Simulation summary

Ta3Ru2Al (P4/mmm), (110) facet, 6.3 Å thin film / vdW-DF-C09 (remark: doubtful: it includes the strain energy of another functional's geometry) / γ_surf: 2.69 J/m^2
BaAl2Ge2 (I4/mmm), (100) surface, 4.3 Å film / vdW-DF2 (remark: doubtful: it includes the strain energy of another functional's geometry) / γ_surf: 0.61 J/m^2
Mg2Ag3In (Cmmm), (010) facet, 6.9 Å thin film / DFT-PBEsol / γ_surf: 0.78 J/m^2
FeIr2Rh (I-4m2), (100) surface, 3.8 Å film / DFT (r2SCAN) / γ_surf: 2.58 J/m^2
Pt2GeSn (Pmmn), (100) surface, 4.0 Å film / DFT (LDA) (remark: doubtful: it includes the strain energy of another functional's geometry) / γ_surf: 1.08 J/m^2
TiMnRuSn (F-43m), (110) surface, 8.7 Å film / DFT (r2SCAN) (remark: doubtful: it includes the strain energy of another functional's geometry) / γ_surf: 1.23 J/m^2
CsKPt2O4 (Amm2), (010) facet, 12.7 Å thin film / hybrid DFT (HSE06) (remark: doubtful: it includes the strain energy of another functional's geometry) / γ_surf: 0.13 J/m^2
TiRhCu2 (I4/mmm), (100) facet, 3.6 Å thin film / rMS-RPBEl (remark: doubtful: it includes the strain energy of another functional's geometry) / γ_surf: 2.04 J/m^2
Mg2YCu2Ge2 (R-3m), (11-20) facet, 8.4 Å thin film / MACE-MPA-0 (machine-learned potential) / γ_surf: 1.03 J/m^2
Nb5Sn (Cmmm), (100) surface, 4.6 Å film / DFT-PBEsol / γ_surf: 2.07 J/m^2
CdHg4SSe4 (I-4m2), (100) facet, 4.3 Å thin film / PET-OMat-S (machine-learned potential) / γ_surf: 0.11 J/m^2
alpha-ZrSi (Pnma), (110) surface, 6.6 Å film / DFT-PBEsol / γ_surf: 2.06 J/m^2
uranium nitride chloride (UNCl) (P4/nmm), (100) facet, 15.3 Å thin film / MACE-MPA-0 (machine-learned potential) / γ_surf: 0.70 J/m^2
IrRhPd (P-3m1), (10-10) facet, 9.4 Å thin film / PET-OMAD-S (machine-learned potential) / γ_surf: 2.40 J/m^2
AuCuF6 (R-3), (11-20) facet, 10.6 Å thin film / DFT (LDA) (remark: doubtful: it includes the strain energy of another functional's geometry) / γ_surf: 0.94 J/m^2
MgNi2Ga (P4/mmm), (110) facet, 4.1 Å thin film / DFT (LDA) (remark: doubtful: it includes the strain energy of another functional's geometry) / γ_surf: 1.49 J/m^2
ScGeSe (P4/nmm), (100) facet, 7.3 Å thin film / DFT (r2SCAN) / γ_surf: 0.75 J/m^2
Ba4Mg3Ag (P4/mmm), (110) facet, 11.9 Å thin film / DFT-PBEsol / γ_surf: 0.46 J/m^2
MgTiIrAl (F-43m), (110) surface, 17.5 Å film / DFT (LDA) (remark: doubtful: it includes the strain energy of another functional's geometry) / γ_surf: 2.04 J/m^2
Mg4ZnGa (P4/mmm), (110) facet, 6.9 Å thin film / r²SCAN+rVV10 / γ_surf: 0.86 J/m^2
GaSn2Bi (I-42d), (110) facet, 6.8 Å thin film / DFT (r2SCAN) (remark: doubtful: it includes the strain energy of another functional's geometry) / γ_surf: 0.52 J/m^2
Mg2PdSn2 (I4_1/amd), (001) facet, 14.7 Å thin film / HISS (remark: doubtful: it includes the strain energy of another functional's geometry) / γ_surf: 0.86 J/m^2
HfTaVC2 (R3m), (11-20) facet, 9.3 Å thin film / hybrid DFT (HSE06) (remark: doubtful: it includes the strain energy of another functional's geometry) / γ_surf: 3.20 J/m^2
Nb2WTiO8 (Cmmm), (010) facet, 3.4 Å thin film / DFT-PBEsol / γ_surf: 1.21 J/m^2